{"formula": "C4Hf2NbTa", "sg": "C2/m", "xc": "PBEsol", "mean density of states in a window of roughly ±0.4 eV centred on EF [states/eV per atom]": 0.295}
{"formula": "h-magnesia", "sg": "P6_3/mmc", "case": "(0001) surface plane, d_slab = 12.7 Å", "experiment": "MgO (Fm-3m): ionisation energy = 9.1 eV (UPS)", "xc": "PBE", "ionization potential [eV]": 5.51}
{"formula": "CsKAgInCl6", "sg": "F-43m", "xc": "HSE06", "computed band gap [eV]": 2.27}
{"formula": "Hf3WO8", "sg": "P-4m2", "xc": "PBE", "mean density of states in a window of roughly ±0.4 eV centred on EF [states/eV per atom]": 0.320}
{"formula": "KNaTe", "sg": "Pnma", "case": "(001) surface plane, d_slab = 14.1 Å", "xc": "PBE0@PBE", "electron affinity (EA) [eV]": 1.28}
{"formula": "TiSnS4", "sg": "Imma", "case": "(110) surface, 7.5 Å film", "xc": "revTPSS", "ionization potential [eV]": 6.13}
{"formula": "CdHgSSe", "sg": "P3m1", "case": "I_Se, 1 out of 9", "xc": "PBEsol", "energy of substitution [eV]": 0.17}
{"formula": "In4AlP3As2", "sg": "R3m", "case": "(11-20) surface, 4.2 Å film", "xc": "PBEsol", "ionization potential [eV]": 5.41}
{"formula": "lithium cobalt(II) phosphate (LiCoPO4)", "sg": "I-4", "case": "(100) surface plane, d_slab = 9.5 Å", "xc": "PBEsol", "avg. NN distance rNN [Å]": 1.646, "geometric slab thickness excluding atomic radii [Å]": 8.861, "minimum interatomic distance [Å]": 1.534}
{"formula": "Ge3H", "case": "freestanding sheet, Cl substituted for the outermost H atoms", "xc": "PBEsol", "ionization potential [eV]": 5.88}
{"formula": "chalcopyrite silver gallium diselenide", "case": "(110) surface plane, d_slab = 4.3 Å", "xc": "PBE", "surface energy γ [J/m²]": 0.22}
{"formula": "rutile germanium oxide", "case": "V_O (q = 0), Ge-rich environment, 24 atoms per supercell", "xc": "MACE-MPA-0 (machine-learned potential)", "defect formation enthalpy ΔHf [eV]": 1.79}
{"formula": "Be2Si2As3P", "sg": "Pm", "case": "Ga substituting for Si (next to 2 As and 2 P), 1 in 8", "xc": "PBEsol", "mean density of states in a window of roughly ±0.4 eV centred on EF [states/eV per atom]": 0.115}
{"formula": "Pb2Rh", "sg": "I4/mcm", "case": "(101) surface plane, d_slab = 11.0 Å", "xc": "RPBE", "remark": "doubtful: it includes the strain energy of another functional's geometry", "surface energy γ [J/m²]": 0.39}
{"formula": "ordered Al0.75Ga0.25Sb", "sg": "P-43m", "xc": "PBE", "remark": "doubtful", "average high-frequency dielectric constant": 14.77}
{"formula": "HfSn2S4Se2", "sg": "Cm", "case": "sheet, 1 layer", "xc": "PBE+D3(BJ)", "formation enthalpy [eV/atom]": -0.74}
{"formula": "BeZnSeTe", "sg": "P3m1", "xc": "PBEsol", "average volume per atom [A^3/atom]": 22.4}
{"formula": "Ga2SeS", "sg": "P63mc", "case": "sheet, 3 layers", "xc": "PBE+D3(BJ)", "computed direct gap Eg,dir [eV]": 1.463}
{"formula": "SrLaGaO4", "sg": "I4mm", "case": "(100) surface, 9.6 Å film", "xc": "LAK", "ionization potential [eV]": 4.65}
{"formula": "YScN2", "sg": "P4/mmm", "case": "(110) surface, 7.1 Å film", "xc": "LDA", "electron affinity (EA) [eV]": 3.42}
{"formula": "Y2Ni2BiSb", "sg": "R3m", "case": "(11-20) surface, 6.8 Å film", "xc": "r2SCAN", "remark": "doubtful: it includes the strain energy of another functional's geometry", "surface energy γ [J/m²]": 1.29}
{"formula": "CNNb4", "sg": "P2_1/m", "xc": "PET-OMAD-S (machine-learned potential)", "VRH shear modulus G [GPa]": 64.53, "modulus of elasticity (Hill average) [GPa]": 175.1, "νH": 0.357, "longitudinal wave speed cL in a polycrystal [km s⁻¹]": 5.984, "transverse acoustic velocity vT in polycrystalline form [km s⁻¹]": 2.823, "θD from the mean sound velocity [K]": 396.3}
{"formula": "AlIn2N5Sc2", "sg": "R3m", "xc": "BLYP", "formation enthalpy [eV/atom]": -0.97}
{"formula": "GaTi2", "sg": "P6_3/mmc", "case": "(10-10) surface plane, d_slab = 11.6 Å", "xc": "vdW-DF-C09", "E_vac − EF [eV]": 3.65}
{"formula": "Cd2MgSeTe2", "sg": "P3m1", "case": "Bi_Te (next to 4 Cd), 1 out of 8", "xc": "PBEsol", "remark": "doubtful: the moment doesn't fit the electron count, so bands are partly filled on this k-mesh", "total spin moment ms of the cell [Bohr magnetons]": 0.553, "largest local spin magnetic moment μ_spin [Bohr magnetons]": 0.141}
{"formula": "thorite (thorium orthosilicate)", "xc": "PBEsol", "mh* (harmonic average over directions) [m₀]": 1.242}
{"formula": "AsGa3Sb2", "sg": "Cm", "case": "H_i (q = 0), relative to the pure elements, supercell of 30 atoms", "xc": "MACE-MPA-0 (machine-learned potential)", "defect formation enthalpy ΔHf [eV]": 0.90}
{"formula": "2H-tin(IV) sulfide", "case": "Sn_i (q = 0), S-rich environment, 27 atoms per supercell", "xc": "LDA", "remark": "doubtful: it includes the strain energy of another functional's geometry", "defect formation enthalpy ΔHf [eV]": 2.28}
{"formula": "YB4", "sg": "P4/mbm", "case": "(100) surface, 14.0 Å film", "xc": "r2SCAN", "remark": "doubtful: it includes the strain energy of another functional's geometry", "surface energy γ [J/m²]": 2.66}
{"formula": "ordered AlP0.6As0.4", "sg": "R3m", "xc": "PBE", "electron effective mass [m₀]": 0.34}
{"formula": "GeNiTi", "sg": "Pnma", "case": "(100) surface plane, d_slab = 12.3 Å", "xc": "TPSS", "remark": "doubtful: it includes the strain energy of another functional's geometry", "surface energy γ [J/m²]": 2.51}
{"formula": "GdLuO3", "sg": "Pnma", "xc": "RPBE+U", "net spin moment [μB per atom]": 1.40}